Simulation summary

According to RPBE//r2SCAN+rVV10, the removal of one surface atom as GeCl2(g) on initially bare Ge(100), with buckled dimers (p(2×2)), after adsorbing 9.4 Cl per nm² (1.28 nm² cell) (remark: not checked against measurements; a rebuilt layer, which a real surface needn't reach; an upper bound) has an E_rem, lowest value among the sites found, any ligands sourced from the surface of -0.66 eV.

According to rev-vdW-DF2//r2SCAN+rVV10, the removal of one surface atom as Ge(g) on pristine p(2×2)-reconstructed Si0.5Ge0.5(100) slab with tilted dimers after O adsorption at 9.8 per nm² (surface unit cell of 1.23 nm²) (remark: not checked against measurements; a rebuilt layer, which a real surface needn't reach; an upper bound; one random arrangement of the alloy) has an E_rem, lowest value among the sites found, any ligands sourced from the surface of 6.12 eV.

At the HSE06//r2SCAN+rVV10 level, the removal of one surface atom as AsF3(g) on GaAs (110) surface, bare before adsorption, with 22.2 × 10¹⁴ F atoms/cm² adsorbed (surface unit cell of 1.35 nm²) (remark: not checked against measurements; a rebuilt layer, which a real surface needn't reach; an upper bound) shows an E_rem, lowest value among the sites found, any ligands sourced from the surface of 1.44 eV.

According to HSE06//r2SCAN+rVV10, the removal of one surface atom as NH3(g) on (0001) surface of AlN, three quarters of its topmost aluminum atoms capped by OH and the remainder by H2O, following adsorption of 4.0 HF per square nanometer (surface unit cell of 1.00 nm²) (remark: not checked against measurements; a rebuilt layer, which a real surface needn't reach; an upper bound; the polar slab has an unscreened field; the starting surface has a lower form) has an E_rem, lowest value among the sites found, any ligands sourced from the surface of 2.04 eV.

According to rev-vdW-DF2//r2SCAN+rVV10, the removal of one surface atom as H2O(g) on rearranged bare monoclinic ZrO2(001) after adsorption of 2.8 HF/nm² (surface unit cell of 1.07 nm²) (remark: not checked against measurements; a rebuilt layer, which a real surface needn't reach; an upper bound) has an E_rem, lowest value among the sites found, any ligands sourced from the surface of 1.82 eV.

At the r2SCAN+rVV10 level, the removal of one surface atom as SiI(g) on initially bare Si(111), with adatoms and rest atoms (2×2), after adsorbing 5.2 I per nm² (1.53 nm² cell) (remark: not checked against measurements; a rebuilt layer, which a real surface needn't reach; an upper bound) shows an E_rem, lowest value among the sites found, any ligands sourced from the surface of 3.88 eV.

According to rev-vdW-DF2//r2SCAN+rVV10, the removal of one surface atom as H2O(g) on WZ-ZnO(10-10) (clean surface + 6.0 H_ads per nm²) (surface unit cell of 1.34 nm²) (remark: not checked against measurements; an upper bound) has an E_rem, lowest value among the sites found, any ligands sourced from the surface of 1.32 eV.

At the r2SCAN+rVV10 level, the removal of one surface atom as Nb(g) on initially clean (100) surface of NbN after 10.3 N per nm² have each been replaced by 3 F (surface unit cell of 0.78 nm²) (remark: not checked against measurements; a rebuilt layer, which a real surface needn't reach; an upper bound; the slab may be too thin) shows an E_rem, lowest value among the sites found, any ligands sourced from the surface of 8.62 eV.

According to rev-vdW-DF2//r2SCAN+rVV10, the removal of one surface atom as Ag(g) on Ag(111) surface carrying 13.9 adsorbed hydrogen atoms per nm², with no termination before adsorption (surface unit cell of 0.86 nm²) (remark: not checked against measurements; an upper bound) has an E_rem, lowest value among the sites found, any ligands sourced from the surface of 3.19 eV.

According to r2SCAN+rVV10, the removal of one surface atom as Cu(g) on Cu(100) surface carrying 11.8 adsorbed sulfur atoms per nm², with no termination before adsorption (surface unit cell of 1.01 nm²) (remark: not checked against measurements; a rebuilt layer, which a real surface needn't reach; an upper bound) has an E_rem, lowest value among the sites found, any ligands sourced from the surface of 4.44 eV.

At the r2SCAN+rVV10 level, the removal of one surface atom as H2O(g) on tetragonal SrTiO3(001) (SrO termination), clean at the outset, carrying 9.9 adsorbed HF per nm² (surface unit cell of 1.21 nm²) (remark: not checked against measurements; a rebuilt layer, which a real surface needn't reach; an upper bound) shows an E_rem, lowest value among the sites found, any ligands sourced from the surface of 1.00 eV.

At the r2SCAN+rVV10 level, the removal of one surface atom as AlI3(g) on Al(100) surface carrying 9.4 adsorbed iodine atoms per nm², with no termination before adsorption (surface unit cell of 1.27 nm²) (remark: not checked against measurements; a rebuilt layer, which a real surface needn't reach; an upper bound) shows an E_rem, lowest value among the sites found, any ligands sourced from the surface of 1.73 eV.

At the RPBE//r2SCAN+rVV10 level, the removal of one surface atom as CF(g) on diamond(100)-(2×1), with one H on each dimer atom, after replacing 15.8 H per nm² by F (surface unit cell of 1.01 nm²) (remark: not checked against measurements; an upper bound) shows an E_rem, lowest value among the sites found, any ligands sourced from the surface of 7.42 eV.

According to RPBE//r2SCAN+rVV10, the removal of one surface atom as Ti(g) on rearranged bare-surface C54-TiSi2(001) with 0.6 I atoms per nm² adsorbed (surface unit cell of 1.57 nm²) (remark: not checked against measurements; an upper bound) has an E_rem, lowest value among the sites found, any ligands sourced from the surface of 6.44 eV.

At the HSE06//r2SCAN+rVV10 level, the removal of one surface atom as CBr4(g) on initially bare 4H-SiC(11-20), after adsorbing 7.5 Br per nm² (1.07 nm² cell) (remark: not checked against measurements; an upper bound) shows an E_rem, lowest value among the sites found, any ligands sourced from the surface of 7.01 eV.

According to r2SCAN+rVV10, the removal of one surface atom as H2O(g) on otherwise clean, siloxane-terminated (0001) surface of α-quartz SiO2 at an adsorbed HCl coverage of 7.0 nm⁻² (surface unit cell of 1.44 nm²) (remark: not checked against measurements; a rebuilt layer, which a real surface needn't reach; an upper bound) has an E_rem, lowest value among the sites found, any ligands sourced from the surface of 0.85 eV.

According to r2SCAN+rVV10, the removal of one surface atom as H2O(g) on initially bare amorphous Al2O3, after adsorbing 9.9 HBr per nm² (1.11 nm² cell) (remark: not checked against measurements; a rebuilt layer, which a real surface needn't reach; an upper bound; one patch of a glass that a learned potential made) has an E_rem, lowest value among the sites found, any ligands sourced from the surface of 1.69 eV.

At the HSE06//r2SCAN+rVV10 level, the removal of one surface atom as SiF4(g) on restructured a-Si3N4 bearing F and NH, with 1.7 HF nm⁻² adsorbed (surface unit cell of 1.16 nm²) (remark: not checked against measurements; a rebuilt layer, which a real surface needn't reach; an upper bound; one patch of a glass that a learned potential made) shows an E_rem, lowest value among the sites found, any ligands sourced from the surface of 5.86 eV.

According to r2SCAN+rVV10, the removal of one surface atom as Co(g) on initially bare Co(0001), after adsorbing 4.8 Cl per nm² (0.63 nm² cell) (remark: not checked against measurements; an upper bound) has an E_rem, lowest value among the sites found, any ligands sourced from the surface of 5.87 eV.

At the r2SCAN+rVV10 level, the removal of one surface atom as TaH(g) on H/c-TaN(100) (cubic phase) with 10.4 H atoms nm⁻² adsorbed on the originally clean surface (surface unit cell of 0.77 nm²) (remark: not checked against measurements; a rebuilt layer, which a real surface needn't reach; an upper bound; r2SCAN+rVV10's magnetism here may be an artefact; the slab may be too thin; the starting surface has a lower form) shows an E_rem, lowest value among the sites found, any ligands sourced from the surface of 8.46 eV.

At the rev-vdW-DF2//r2SCAN+rVV10 level, the removal of one surface atom as Ru(g) on Ru(10-10) surface carrying 1.1 adsorbed iodine atoms per nm², with no termination before adsorption (surface unit cell of 0.92 nm²) (remark: not checked against measurements; an upper bound; its electronic state is in doubt; r2SCAN+rVV10's magnetism here may be an artefact) shows an E_rem, lowest value among the sites found, any ligands sourced from the surface of 8.24 eV.

According to rev-vdW-DF2//r2SCAN+rVV10, the removal of one surface atom as GaF3(g) on GaN(10-10) bearing one F on each top Ga and one H on each top N, with 6.1 × 10¹⁴ N cm⁻² replaced by 3 F each (surface unit cell of 0.99 nm²) (remark: not checked against measurements; an upper bound) has an E_rem, lowest value among the sites found, any ligands sourced from the surface of 2.30 eV.

According to HSE06//r2SCAN+rVV10, the removal of one surface atom as InBr(g) on InP (110) surface, bare before adsorption, with 4.1 × 10¹⁴ Br atoms/cm² adsorbed (surface unit cell of 1.47 nm²) (remark: not checked against measurements; a rebuilt layer, which a real surface needn't reach; an upper bound) has an E_rem, lowest value among the sites found, any ligands sourced from the surface of 2.95 eV.

At the r2SCAN+rVV10 level, the removal of one surface atom as H2O(g) on HF-adsorbed rutile GeO2(110) (surface density 3.7 HF nm⁻², no preadsorbed species) (surface unit cell of 1.07 nm²) (remark: not checked against measurements; an upper bound; sensitive to the slab's thickness) shows an E_rem, lowest value among the sites found, any ligands sourced from the surface of 3.33 eV.

According to r2SCAN+rVV10, the removal of one surface atom as Ir(g) on initially bare Ir(100), after adsorbing 0.9 S per nm² (1.18 nm² cell) (remark: not checked against measurements; an upper bound) has an E_rem, lowest value among the sites found, any ligands sourced from the surface of 8.34 eV.

At the RPBE//r2SCAN+rVV10 level, the removal of one surface atom as ZrF(g) on ZrN (100) surface, bare before adsorption, with 4.8 × 10¹⁴ F atoms/cm² adsorbed (surface unit cell of 0.84 nm²) (remark: not checked against measurements; an upper bound) shows an E_rem, lowest value among the sites found, any ligands sourced from the surface of 7.08 eV.

According to r2SCAN+rVV10, the removal of one surface atom as MoBr5(g) on Mo(100) surface carrying 10.1 adsorbed bromine atoms per nm², with no termination before adsorption (surface unit cell of 0.79 nm²) (remark: not checked against measurements; an upper bound; r2SCAN+rVV10's magnetism here may be an artefact) has an E_rem, lowest value among the sites found, any ligands sourced from the surface of 7.95 eV.

At the RPBE//r2SCAN+rVV10 level, the removal of one surface atom as H2O(g) on initially clean bixbyite Y2O3(111) after adsorption of 4.6 HBr/nm² (surface unit cell of 1.94 nm²) (remark: not checked against measurements; a rebuilt layer, which a real surface needn't reach; an upper bound) shows an E_rem, lowest value among the sites found, any ligands sourced from the surface of 0.93 eV.

At the r2SCAN+rVV10 level, the removal of one surface atom as Pd(g) on bare Pd(100) (1.21 nm² cell) (remark: not checked against measurements; an upper bound; its electronic state is in doubt; r2SCAN+rVV10's magnetism here may be an artefact) shows an E_rem, lowest value among the sites found, any ligands sourced from the surface of 5.07 eV.

At the RPBE//r2SCAN+rVV10 level, the removal of one surface atom as Rh(g) on Rh(100) surface carrying 10.5 adsorbed hydrogen atoms per nm², with no termination before adsorption (surface unit cell of 1.15 nm²) (remark: not checked against measurements; an upper bound; r2SCAN+rVV10's magnetism here may be an artefact) shows an E_rem, lowest value among the sites found, any ligands sourced from the surface of 5.47 eV.

At the RPBE//r2SCAN+rVV10 level, the removal of one surface atom as AuI2(g) on Au(100) surface carrying 8.9 adsorbed iodine atoms per nm², with no termination before adsorption (surface unit cell of 1.34 nm²) (remark: not checked against measurements; a rebuilt layer, which a real surface needn't reach; an upper bound) shows an E_rem, lowest value among the sites found, any ligands sourced from the surface of 0.59 eV.

At the RPBE//r2SCAN+rVV10 level, the removal of one surface atom as H2O(g) on initially clean α-MoO3(010) surface after adsorption of 10.8 HBr molecules per nm² (surface unit cell of 1.29 nm²) (remark: not checked against measurements; a rebuilt layer, which a real surface needn't reach; an upper bound; the slab may be too thin) shows an E_rem, lowest value among the sites found, any ligands sourced from the surface of 0.14 eV.